crystal  system  functional  remark  result
GaSb (F-43m) with Se on 6.25% of the Sb sites (1.1×10²¹ cm⁻³)  periodic array of neutral dopants, at the undoped r2SCAN+rVV10 lattice, no spin-orbit coupling  LAK on r²SCAN geometries  not checked against measurements  dopant-induced VB edge shift (host-core reference) -0.150 eV; unfolded spectral weight of the valence band maximum 94 %; Se share of the VB edge 2.2 %; doping-induced conduction band edge shift (aligned at the host cores) -0.392 eV; retained spectral weight at the conduction band minimum (CBM) 84 %; Se share of the CB edge 4.2 %
Ge-doped 2H-WS<sub>2</sub> (P63/mmc) with 2.08% of S sites substituted (7.7×10²⁰ cm⁻³)  bulk layered crystal, periodic array of neutral dopants, at the undoped r2SCAN+rVV10 lattice, site symmetry 3m, no spin-orbit coupling  r²SCAN on r²SCAN+rVV10 geometries  not checked against measurements; another form is close in energy, and other methods may prefer it; its carriers are neither clearly free nor bound  dopant-induced VB edge shift (host-core reference) 0.066 eV; unfolded spectral weight of the valence band maximum 93 %; Ge share of the VB edge 3.1 %; energy of the minority-spin valence band edge relative to the majority-spin edge 0.058 eV; doping-induced conduction band edge shift (aligned at the host cores) 0.013 eV; retained spectral weight at the conduction band minimum (CBM) 98 %